Computed values

We ran transition-state theory on HSE06-D3(BJ)//r2SCAN+rVV10 on the reaction Ru(PhEt)(Et-chd) → Ru(PhEt)* + Et-chd (Ru(PhEt)(Et-chd) = (1-ethyl-1,4-cyclohexadiene)(ethylbenzene)ruthenium) on Al2O3 (amorphous, 7.2 surface F per nm²) (1.11 nm² cell, gas at 10 Pa) (remark: not checked against measurements; one patch of a glass that a learned potential made; the slab has a lower form) and found that its Arrhenius activation energy for desorption of the gaseous product at 250 °C is 0.45 eV and its log10(k_des/s⁻¹) of the gaseous product at 250 °C is 12.0.
When the reaction Ru(tmm)(CO)3 → Ru(tmm)(CO)2* + CO (Ru(tmm)(CO)3 = tricarbonyl(trimethylenemethane)ruthenium) at a full inhibitor layer of 3-hexyne (bound by hexyne + H* → C6H11*; 2.7 per nm²) on amorphous WO3 with 4.1 OH per nm² (a model of tungsten's native oxide) (1.46 nm² cell, gas at 10 Pa) is calculated with transition-state theory on r2SCAN+rVV10 (remark: not checked against measurements; one patch of a glass that a learned potential made; with estimated vibrations), the Arrhenius activation energy for desorption of the gaseous product at 250 °C is 0.11 eV, the log10 of the attempt frequency for desorption of the volatile product in s⁻¹ at 250 °C is 14.1 and the log10(k_des/s⁻¹) of the gaseous product at 250 °C is 13.0.